S in fcc Ag: grain-boundary diffusion, Σ9 (221)[1-10] symmetric tilt; RPBE (remark: the same calculation in r2SCAN missed its lab check); segregation energy from the energetically most favorable site in bulk silver (negative if exothermic): -0.35 eV